Simulation summary

Task: estimate the r2SCAN+rVV10 result for the reaction O-AlMe2* + H2 → O-AlHMe* + CH4 (co-reactant's ligand exchange; following O-H* + AlMe3 → O-AlMe2* + CH4; the grafted Al is bonded to one O and one OH of the surface) on low-cristobalite SiO₂(101) carrying 4.9 single (Q³) SiOH groups per 100 Å² (periodic cell with a 1.63 nm² cross section).
Answer: zero-point correction to the activation barrier (from the adsorbed state) 0.07 eV, zero-point correction to the transition-state energy (relative to the separated reactants) 0.10 eV, zero-point correction to the adsorption energy before reaction 0.04 eV and zero-point correction to the reaction energy (from the separated reactants to the separated products) 0.13 eV